- Na(C2H5O2N)(NO3) (Cc): r²SCAN average Bader volume per Na atom 8.7 Å3, average Bader volume per C atom 6.7 Å3, average Bader volume per O atom 16.9 Å3, average Bader volume per N atom 9.7 Å3, average Bader volume per H atom 3.9 Å3
- HfIn2 (Cmcm): r²SCAN average Bader volume per Hf atom 18.3 Å3, average Bader volume per In atom 24.2 Å3